First-principles data

- GaInY2As4 (space group P4/mmm, tetragonal): LAK (remark: doubtful: it includes the strain energy of another functional's geometry) energy of formation -0.70 eV per atom
- Ti2TaCo6Pt3 (space group Pmm2, orthorhombic): AM05 (remark: doubtful: it includes the strain energy of another functional's geometry) energy of formation -0.48 eV per atom
- BiMnO3 (space group R3, rhombohedral): DFT-PBE (remark: not the ground state) energy of formation -1.42 eV per atom
- Mo4STe7 (space group Pm, monoclinic): rev-vdW-DF2 energy of formation -0.33 eV per atom